Computed values

DFT (r2SCAN) gives Na on Ti's site in TiAl3 (space group I4/mmm) a QTAIM atomic charge q(Na) of 0.74 e, an atomic magnetic moment of sodium of 0.0 Bohr magnetons, a trace of the relaxation volume tensor of 9.0 Å^3 and a nearest Na–Al separation of 2.75 Å.
r2SCAN+rVV10 predicts that one Na atom on free-standing monolayer h-BN with a six-atom hole (one ring) (where it lands) has an electrons lost by Na according to Bader charge analysis of 0.87 e, a m_Hirshfeld(Na) of 0.10 Bohr magnetons, a total spin moment of the cell of 1 Bohr magnetons, a closest Na–B distance of 2.61 Å and a closest Na–N distance of 2.65 Å.
DFT (r2SCAN) gives an extra Na atom in fluorosilicate glass (SiOF) with 7% F (charge +1, mean over cells) (remark: the glass is a bond-switching model) a Q_Bader(Na) at the initial minimum of the migration path of 0.93 e, a total magnetic moment in the initial state of migration of 0 Bohr magnetons, a nearest-neighbor distance of Na in the initial state of migration of 2.24 Å and a deformation energy of the glass, initial site of the hop of 0.39 eV.
r2SCAN+rVV10 gives one Na atom on defect-free freestanding single-layer 1H-MoSe₂ (where the adatom comes to rest) an electrons lost by Na according to Bader charge analysis of 0.90 e and a closest Na–Se distance of 2.86 Å.
r2SCAN+rVV10 predicts that one Na adatom on free-standing monolayer 1H-MoS₂ with a 21.8° pentagon-heptagon tilt boundary containing Mo-Mo bonds (where the adatom comes to rest) has an electrons lost by Na according to Bader charge analysis of 0.90 e, a m_Hirshfeld(Na) of 0.00 Bohr magnetons, a total spin moment of the cell of 1 Bohr magnetons, a closest Na–S distance of 2.83 Å and a closest Na–Mo distance of 3.30 Å.
DFT (r2SCAN) gives interstitial Na at the I2 stacking fault on (0001) in zinc oxide (space group P6₃mc) (charge state +1) a Bader charge of Na at the lowest-energy site in the fault of 0.82 e, a nearest-neighbor distance of Na at the most stable fault site of 2.224 Å, a Q_Bader(Na), far from the fault of 0.82 e and a shortest bond length of Na in the bulk-like region away from the fault of 2.151 Å.
DFT (r2SCAN) predicts that Na on Cd's site at the I2 stacking fault on (0001) in CdS (space group P63mc) (charge -1) has a Bader charge on Na at the site closest to the fault plane of 0.84 e, a shortest interatomic distance from Na at the site adjacent to the fault plane (closest site) of 2.652 Å, a Q_Bader(Na), far from the fault of 0.84 e and a shortest bond length of Na in the bulk-like region away from the fault of 2.653 Å.
DFT (r2SCAN) gives sodium interstitial in amorphous ZrO₂ (defect charge +1, energetically preferred site of each cell, arithmetic mean over cells) (remark: a learned potential made the glass) an electrons lost by Na according to Bader charge analysis of 0.87 e and a total spin moment of the cell of 0 Bohr magnetons.
DFT (r2SCAN) gives sodium interstitial in amorphous In₂O₃ (charge state +1, averaged over cells) (remark: a learned potential made the glass) a QTAIM charge of Na at the transition state of migration of 0.83 e, a total spin magnetic moment at the top of the migration barrier of 0 Bohr magnetons, a d_min(Na–X), X = any atom, migration saddle point of 2.07 Å and a strain energy of the glass at the transition state of migration of 2.40 eV.
r2SCAN+rVV10 predicts that Na adatom on free-standing 1H-MoTe₂ monolayer with a Mo monovacancy (where the adatom comes to rest) has an electrons lost by Na according to Bader charge analysis of 0.88 e, a m_Hirshfeld(Na) of 0.02 Bohr magnetons, a total spin moment of the cell of 5 Bohr magnetons and a closest Na–Te distance of 3.06 Å.